DFT results

Sc2CrSiN4 (P-6m2) / PBE / D(E) averaged from about 0.2 eV below to about 0.2 eV above E<sub>F</sub> 0.351 states/eV per atom / spin polarization P close to the Fermi level -16.64 % / highest spin magnetic moment among all atomic sites 2.524 Bohr magnetons
TaZrC (R3m), with the lattice vectors of TiTaC / MS2 / D(E) averaged from about 0.2 eV below to about 0.2 eV above E<sub>F</sub> 0.571 states/eV per atom / Fermi-surface average of v<sub>F</sub> 4.403 10⁵ m/s